Computed values

Calculations on neutral antisite Ta on the Zr sublattice in ZrTaC2 [P4/mmm] (supercell size: 32 atoms, reference: pure elements) with PBE yield a defect formation energy of 0.49 eV.
Calculations on a Mg substitutional on Sn in ordered Si0.5Ge0.25Sn0.25 [P3m1] (11.1% Mg substitution) with TPSS yield a D(E) averaged from about 0.4 eV below to about 0.4 eV above EF of 0.123 states/eV per atom.